compound; symmetry; system; functional; remark; result
Ca1 In2 S4; Cccm, No. 66; at a temperature of 300 K; DFT-r2SCAN; -; "lattice thermal conductivity along the a axis 2.4 W/(m·K); κL along b 0.99 W/(m·K); lattice part of the thermal conductivity along c 1.1 W/(m·K)"
Ba2 O6 Sr1 Te1; Fm3̄m, No. 225; -; DFT-r2SCAN; "has imaginary modes; without LO-TO splitting"; highest Γ-point phonon frequency 752 cm-1
Mg3 N2; R3̄c, No. 167; conduction-band electrons; HSE06 + spin-orbit coupling; -; "peak thermoelectric power factor per relaxation time at 300 K 1.9 ×10¹⁰ W/(m K² s); peak thermoelectric power factor per relaxation time at 600 K 5.2 ×10¹⁰ W/(m K² s); peak thermoelectric power factor per relaxation time at 900 K 9.4 ×10¹⁰ W/(m K² s)"
β-Ni₂As₂O₇; C2/m, No. 12; -; r2SCAN+U; -; volumetric elastic modulus 131 GPa
half-Heusler NbRuSb; F4̄3m, No. 216; -; DFT-r2SCAN; -; "largest component of the Pockels tensor 2.29 pm/V; largest EO figure of merit n³r 207 pm/V; highest n³r normalized by the relative permittivity in the field direction 5.92 pm/V; refractive index n 4.485"
Mg1 Sc5 Zn6; Immm, No. 71; -; DFT-r2SCAN; -; electrical resistivity at 300 K 33.0 μΩ·cm
Cr3 S1 Se3; Cm, No. 8; at a temperature of 600 K; DFT-r2SCAN; "metallic, and in good metals electrons carry most of the heat; the lattice part leaves out scattering by electrons, so may be too high"; "lattice thermal conductivity along the a axis 2.0 W/(m·K); κL along b 3.3 W/(m·K); lattice part of the thermal conductivity along c 2.0 W/(m·K)"
Rh1 Sm1 Sn1; P6̄2m, No. 189; -; DFT-r2SCAN; -; "vibrational Helmholtz free energy at 50 K 20 meV/atom; vibrational Helmholtz free energy at 100 K 14 meV/atom; vibrational Helmholtz free energy at 200 K -13 meV/atom; vibrational Helmholtz free energy at 298 K -51 meV/atom; vibrational Helmholtz free energy at 600 K -212 meV/atom; vibrational Helmholtz free energy at 1000 K -486 meV/atom"
B1 La3 O9 W1; P6₃, No. 173; -; DFT-r2SCAN; signs depend on the cell's orientation; "clamped-ion electro-optic coefficient r33 0.18 pm/V; clamped-ion electro-optic coefficient r13 -0.11 pm/V; clamped-ion electro-optic coefficient r51 -0.11 pm/V; clamped-ion electro-optic coefficient r41 0.00 pm/V"
Cr2 In2 Mn1 S6; C2/m, No. 12; at a temperature of 300 K; DFT-r2SCAN; -; "heat-carrier mean free path (median) 23 nm; median group speed of heat-conducting phonon modes 2.5 km s⁻¹; τ_median of heat-conducting phonons 7.7 ps"
AgCd2GaSe2S2; Cm; -; r2SCAN+rVV10; without LO-TO splitting; highest Γ-point phonon frequency 353 cm-1
Ga7 Te10; R32, No. 155; -; DFT-HSE06; -; undoped Seebeck coefficient at 900 K -443 μV/K